## alpha-Al₂O₃, Cᵢ center, charge +1, spin 1/2, about C1 symmetry, nucleus: Al with 6 O at 1.84 to 2.03 Å, 2.5 Å from the atom with the most spin
r2SCAN on HSE06 geometries results
remark: this charge is never the stable one; the isotropic part lacks core polarization
²⁷Al isotropic hyperfine coupling constant: 19.2 MHz
axial hyperfine coupling constant b of ²⁷Al with A∥ = a + 2b: 1.46 MHz

## w-AlN, O_N–V_N, charge +1, spin 1/2, about Cs symmetry, nucleus: Al with 3 N at 1.85 to 1.86 Å and 1 O at 1.90 Å, 3.19 Å from the atom with the most spin
r2SCAN on HSE06 geometries results
remark: the isotropic part lacks core polarization
²⁷Al isotropic hyperfine coupling constant: 12.4 MHz
axial hyperfine coupling constant b of ²⁷Al with A∥ = a + 2b: 1.35 MHz